DFT results

1. orthorhombic CaMgGe₂ (Pnma, no. 62): r2SCAN imaginary part of the dielectric constant due to interband transitions at 3 eV 19, imaginary part of the dielectric constant due to interband transitions at 5 eV 7.6